| Crystal | Symmetry | Method | Heat of formation [eV atom⁻¹] |
|---|---|---|---|
| CaFe2Co2 | I4/mmm | DFT (r2SCAN) | 0.19 |
| La2BeGeO6 | C2 | DFT (r2SCAN) | -3.02 |
| CoPt2 | I41/amd | DFT (r2SCAN) | -0.13 |
| rubidium potassium telluride (Rb<sub>3</sub>KTe<sub>4</sub>) | Pbam, #55 | r²SCAN+rVV10 | -1.00 |
| manganese cobalt silicide (MnCoSi<sub>4</sub>) | I4<sub>1</sub>/acd, #142 | DFT (r2SCAN) | -0.30 |
| As<sub>2</sub>Ga<sub>2</sub>O<sub>9</sub>Rb<sub>2</sub> | P-1, #2 | DFT (r2SCAN) | -1.81 |
| titanium tantalum carbide (TiTaC<sub>2</sub>) | P4/mmm, #123 | DFT (r2SCAN) | -0.90 |
| OSb<sub>2</sub>Se<sub>2</sub> | C2/m, #12 | HSE06+D3 | -0.61 |
| B<sub>4</sub>Hf<sub>3</sub>ReTaW | Pm, #6 | DFT (r2SCAN) | -0.75 |
| cryolite-type CrF<sub>6</sub>Na<sub>3</sub> | - | hybrid DFT (HSE06) | -3.00 |
| TiTaRe<sub>2</sub> intermetallic | P4/mmm, #123 | DFT (r2SCAN) | -0.50 |
| Li6Mg3CrGe2O12 | Pm | r²SCAN+U | -2.41 |
| silver magnesium vanadium oxide (AgMg<sub>4</sub>V<sub>3</sub>O<sub>12</sub>) | I-42d, #122 | DFT (r2SCAN) | -2.62 |
| MgO<sub>6</sub>Sr<sub>2</sub>Te | R-3m, #166 | DFT (r2SCAN) | -2.47 |
| LaNaO<sub>6</sub>SrZn<sub>3</sub> | P2<sub>1</sub>2<sub>1</sub>2<sub>1</sub>, #19 | DFT (r2SCAN) | -2.26 |
| Cu<sub>6</sub>GeSi | Fm-3m, #225 | DFT (r2SCAN) | 0.00 |
| GePb<sub>7</sub>Te<sub>8</sub> | Fm-3m, #225 | r²SCAN+rVV10 | -0.41 |
| Cu<sub>3</sub>HfITe<sub>3</sub> | R3m, #160 | r²SCAN+rVV10 | -0.42 |
| ZnCo2Se4 | P3m1 | r²SCAN+rVV10 | -0.33 |
| pseudobrookite-type Ga<sub>2</sub>O<sub>5</sub>Ti | - | hybrid DFT (HSE06) | -2.39 |
| CdGeRb<sub>2</sub>Te<sub>6</sub>Zn<sub>2</sub> | C2/c, #15 | DFT (r2SCAN) | -0.67 |
| TiGaAl2 | I4/mmm | DFT (r2SCAN) | -0.44 |
| Hg2CdZnSe4 | I-42m | r²SCAN+rVV10 | -0.50 |
| rubidium thallium manganese oxide (Rb<sub>6</sub>TlMnO<sub>6</sub>) | P2<sub>1</sub>, #4 | r²SCAN+U | -1.45 |